We ran LDA on ScAlO₃ (R3c) and found that its energy of formation is -3.6 eV per atom.